Simulation summary

crystal & symmetry & functional & result & measured \\
\hline
TiW$_7$ & Im-3m, cubic & DFT-r2SCAN & volume per atom 15.8 Å³ per atom & - \\
ThP & Fm-3m & DFT-PBEsol & theoretical density 8.95 g/cc; signed distance to the hull of all other phases (positive above) -269 meV per atom; density of states at the Fermi energy 0.62 per eV per atom & density 8.813 g/cm³ (X-ray) \\